DFT results

Calculations on MgPd2Ag (space group I4/mmm) with r2SCAN with the RPA's correction yield a mean energy of a set of vacancies with the RPA's correction of 1.51 eV. With r2SCAN meta-GGA, we obtain for a (331) slab of Y2Pb2O7 (space group Fd-3m) (remark: may be polar) a surface energy of 1.14 J/m2. With derived from HSE06, and from the study of doping limits (r2SCAN, against HSE06's band edges), we obtain for Nowotny–Juza ZnLiP a span between the two doping limits of 1.52 eV. Calculations on CuHg2AlS4 (space group I-4) with HSE06 hybrid DFT yield a theoretical least direct gap of 1.34 eV. Calculations on a (110) slab of OsTaZr (space group Imma) with r2SCAN meta-GGA yield a surface energy of 2.69 J/m2. Calculations on Co7Sr16GeTe8O48 (space group P-1) with r2SCAN+U yield a density of 5.98 g/cm³ and an energy above competing phases of 37 meV/atom. With r2SCAN meta-GGA, we obtain for a (100) slab of NbZrO4F (space group Cc) a surface energy of 0.58 J/m2. With r2SCAN meta-GGA, we obtain for RuFe8Se15 (space group R3) a density of 7.48 g/cm³, an energy above competing phases of 243 meV/atom and a cohesive energy of 3.54 eV/atom. Calculations on Ga15MoGe4Sb8Te4 (space group P1) with r2SCAN+rVV10 yield a volume of 27.4 Å³/atom. With r2SCAN+rVV10, we obtain for shandite Tl2Rh3S2 a shear modulus of 48 GPa and a Young's modulus of 125 GPa. With r2SCAN meta-GGA, we obtain for Ni5Ge3 (space group C2/c) a mean energy of a set of vacancies of 0.62 eV. Calculations on SnGa8Cd7P8S8 (space group P1) with DD-r2SCANH with spin-orbit coupling yield a theoretical band gap of 1.58 eV. Calculations on Bi3AsTe6 (space group Cm) with r2SCAN+D4 yield a density of 7.20 g/cm³ and an energy above competing phases of 18 meV/atom. Calculations on a (01-11) slab of AlW2 (space group P-3m1) with RPBE (remark: on (01−11), next to Al and W) yield an energy of N2's fragments side by side in RPBE of -2.04 eV. With HSE06 hybrid DFT, we obtain for ZnLiNaP2O7 (space group P2_1/c) a theoretical least direct gap of 6.42 eV. Calculations on BiCuP2S6 (space group P-1) with r2SCAN+rVV10 yield an energy of formation of -0.36 eV/atom. With r2SCAN meta-GGA, we obtain for Zn3Ni13 (space group I4/mmm) an energy of formation of -0.08 eV/atom. With r2SCAN meta-GGA, we obtain for a (010) slab of NbNdCa2O6 (space group Pc) a surface energy of 1.08 J/m2. Calculations on ZrGeO4 (space group I4_1/amd) with r2SCAN meta-GGA yield an energy of formation of -2.78 eV/atom. With r2SCAN meta-GGA, we obtain for a (109) slab of Co4Fe5 (space group I4/mmm) a surface energy of 2.67 J/m2. With r2SCAN meta-GGA, we obtain for IrNb3 (space group Pm-3n) an energy of formation of -0.49 eV/atom. With an optimally tuned hybrid (PBE-based, with a spin-orbit correction), we obtain for BaS4O13 (space group C2/c) a theoretical excess of the least direct gap over the band gap, by the optimally tuned hybrid of 0.00 eV. With r2SCAN meta-GGA, we obtain for a (100) slab of Ag2CuMg (space group I4/mmm) a work function of 3.98 eV. Calculations on a (100) slab of cobaltite (CoAsS) with RPBE (remark: on (100), C nearest to Co, O to As, at a higher saddle than the lowest, with the bond at 1.25 Å) yield a transition-state energy for splitting CO2 in RPBE of 1.41 eV. With r2SCAN meta-GGA, we obtain for a (010) slab of Zn2CuGd (space group Cmcm) (remark: on (010), C next to Gd, H to Gd and Zn) a barrier to splitting adsorbed CH4 in r2SCAN of 1.00 eV, a barrier to splitting gaseous CH4 in r2SCAN of 0.801 eV and a transition-state energy for splitting CH4 in r2SCAN of 0.80 eV. With r2SCAN meta-GGA, we obtain for Ti3Zr12Pb16AgO48 (space group P1) (remark: the magnetic order is undecided) a largest atomic moment of 0.44 μB, a magnetisation of 0.01 T and a lead of parallel spins over the best other order of 0.0 meV per magnetic atom. Calculations on ZnCu6Ge (space group P-6m2) with r2SCAN meta-GGA yield a bulk modulus of 148 GPa. Calculations on Pd7Se2 (space group P2_1/c) with r2SCAN meta-GGA yield a bulk modulus of 145 GPa. With r2SCAN meta-GGA, we obtain for Ta3In (space group P4/mmm) an energy of formation of 0.00 eV/atom. With r2SCAN meta-GGA, we obtain for a (013) slab of MnZrSi (space group Pnma) a work function of 3.97 eV. Calculations on a (100) slab of Ta3ZrC4 (space group I4/mmm) with BEEF-vdW, on RPBE's structures yield an adsorption energy of CO by BEEF-vdW of -0.76 eV. With r2SCAN meta-GGA, we obtain for an O_i center in ilmenite MnCoO3 a binding energy of one added O atom of -2.58 eV, a volume that one added O atom takes up of 11.6 Å³, a change of the cell's net moment with one O atom added of 0.00 μB and a size of the change of volume on adding one O atom of 11.62 Å³.